Calculations on the aqueous half-reaction [Cr(OH)(H2O)5]²⁺ + H⁺ + e⁻ ⇌ [Cr(H2O)6]²⁺ with PBE0-D3(BJ)/SMD//B3LYP-D4 with no outer waters (remark: the same calculation in ωB97M-V/SMD missed its lab check; the method's mean absolute error on like measurements is 0.38 V) yield an E⁰ vs. standard hydrogen electrode of 0.18 V. Calculations on B in an interstitial position (B(i)) in hexagonal tantalum mononitride (P-6m2, no. 187) (B on the N site with the host atom pushed off it, p(B2H6) = p(H2) = 1 bar, assuming no compound formation) with DFT (r2SCAN) (remark: not checked against measurements) yield a log₁₀ solubility of B (B/host atomic ratio) at 100 °C of -68.6, a log₁₀ solubility of B (B/host atomic ratio) at 400 °C of -35.6 and a log₁₀ solubility of B (B/host atomic ratio) at 800 °C of -20.2. With ωB97X-D3(BJ), we obtain for the gas-phase reaction Al(CH3CH(CH3)O)(CH3)2 + cyclo[OSiH2OSiH2OSiH2] → Al(OSiH2OSiH2OSiH2CH3)(CH3CH(CH3)O)(CH3) (second reactant: a molecular model of a siloxane ring of three Si; surface modeled: silica) an Al–C interatomic distance for the bond that reacts in the first reactant of 1.95 Å, a Mayer bond order of the first reactant's reacting aluminum–carbon bond of 1.08, a Hirshfeld stockholder charge of the first reactant's aluminum atom of 0.61 e, a length of the reacting Si–O bond in the second reactant of 1.64 Å, a Mayer bond order of the reacting Si-O bond in the second reactant of 1.11 and a Si Hirshfeld charge (reaction site, second reactant) of 0.51 e. Calculations on aqueous Si(C(CH3)3)(OH)2-OSiH3 (bond at the dash intact, prior to any attack) with B3LYP-D4/C-PCM yield a r(Si–O_leaving) of 1.633 Å. With binary-encounter-Bethe (BEB) theory on Hartree-Fock orbitals with an ωB97M-V threshold, we obtain for gaseous GeMe2I2 (name: diiododimethylgermane) (remark: not checked against measurements) a 10 eV total electron ionisation (EI) cross-section of 0.225 Å², a 12 eV total electron ionisation (EI) cross-section of 1.81 Å², a 15 eV total electron ionisation (EI) cross-section of 4.92 Å², a 20 eV total electron ionisation (EI) cross-section of 9.62 Å², a 30 eV total electron ionisation (EI) cross-section of 15.4 Å² and a 50 eV total electron ionisation (EI) cross-section of 19.1 Å². With RPBE, we obtain for sulfur substituted for silicon at the (101) twin boundary in C54-structured TiSi2 (area per solute 0.80 nm², axis convention a < b < c) (remark: not checked against measurements) a ΔW_sep per solute atom (Rice-Wang), solute at the most stable site of either fracture surface, negative for embrittlement of -2.10 eV. With DFT-LDA, we obtain for tetragonal (P42/nmc) Hf0.5Zr0.5O2 with In on 12.5% of the cation sites and Nb on 12.5% of the cation sites (stress-free, one quasi-random Hf12Zr12In4Nb4O64 cell) (remark: not checked against measurements) a shortest pseudocubic lattice parameter of 5.020 Å, an intermediate pseudo-cubic cell parameter of 5.026 Å and a longest cell edge in the pseudocubic setting of 5.150 Å. Calculations on Mo self-diffusion along the Σ5 (001) twist grain boundary in bcc Mo with RPBE (remark: the same calculation in r2SCAN missed its lab check) yield an activation energy for diffusion along [310] (including any defect formation energy) of 1.81 eV, an activation energy for diffusion along [-130] (including any defect formation energy) of 1.81 eV and a change in diffusion activation energy from bulk to boundary (direction of lowest activation energy) of -2.14 eV.